{"compound": "a-Si₃N₄ surface bearing 4.3 NH₂ groups and 4.3 NH groups per nm²", "system": "tricarbonyl(2,3-dimethylbutadiene)ruthenium adsorbed on a full inhibitor layer of butanal (bound by butanal → C4H8O*; 0.9 per nm²), 1.16 nm² cell", "method": "r²SCAN+rVV10", "remark": "not checked against measurements; one patch of a glass that a learned potential made; the slab has a lower form", "E_ads of the molecule (negative = bound) [eV]": -0.79}
{"compound": "SiOCH, modeled as methylated amorphous SiO₂ with 2.8 Si-CH₃ and 1.4 OH per nm²", "system": "MoO2Cl2 adsorbed on a full inhibitor layer of (dimethylamino)trimethylsilane (bound by SiMe3(NMe2) + H* → SiC3H9* + C2H7N; 0.7 per nm²), 1.45 nm² cell", "method": "optB88-vdW//r²SCAN+rVV10", "remark": "not checked against measurements; one patch of a glass that a learned potential made; the slab may have a lower form", "E_ads of the molecule (negative = bound) [eV]": -0.63}